Simulation summary

Within PBEsol, a (1 0 0)-oriented surface of orthorhombic As2 Ba1 Ca1 Cd1 (Cmc21, #36) (film 6.6 angstroms in thickness) is found to have an electron affinity of 3.36 eV.

Within r²SCAN, a (100)-cut slab of Ba2 S3 Sr1 (approximately 11 Å thick, {110} in cubic notation, with calcium replacing the outermost barium) is found to have an electron affinity of 2.48 eV.

Within rVV10, a 2D sheet of monoclinic Mg1 O6 Sn4 Zn1 (Cm, #8) (1 ML) (remark: doubtful) is found to have an electron affinity of 2.85 eV.

The (001) surface of CuTa2O6 (P-1) (17.8 Å film) was studied in HSE06 (remark: not the ground state), where its electron affinity equals 2.81 eV.

A (1 0 0)-oriented surface of tetragonal Ag1 As1 O4 Zn1 (I-4, #82) (film 5.0 angstroms in thickness) was studied in TASK, where its electron affinity equals 2.72 eV.

A (1 0 1)-oriented surface of tetragonal FeIn2S4 (iron indium sulfide) (I-42m, #121) (film 9.9 angstroms in thickness) was studied in r²SCAN, where its electron affinity equals 4.92 eV.

Within HISS, a (1 0 0)-oriented surface of orthorhombic In1 N1 O1 Zn1 (Pca21, #29) (film 8.8 angstroms in thickness) is found to have an electron affinity of 4.22 eV.

Within PBEsol, the (100) surface of Ag2HgSI2 (Cmc21) (6.8 Å film) is found to have an electron affinity of 4.13 eV.

Within HSE06, a (0 1 0)-oriented surface of orthorhombic As2 In1 K2 Li1 (Cmce, #64) (film 7.8 angstroms in thickness) is found to have an electron affinity of 1.18 eV.

Within WC, a (11-20)-oriented surface of trigonal Cu2 Se2 Sr1 (P-3m1, #164) (film 6.2 angstroms in thickness) is found to have an electron affinity of 2.84 eV.

Within PBEsol, a (11-20)-cut slab of Rb2 S4 Sc1 Y1 (roughly 8 angstroms thick) is found to have an electron affinity of 2.32 eV.

A (0 1 0)-oriented surface of monoclinic Ge4 Sn1 Te5 (Cm, #8) (film 6.3 angstroms in thickness) was studied in PBEsol, where its electron affinity equals 4.34 eV.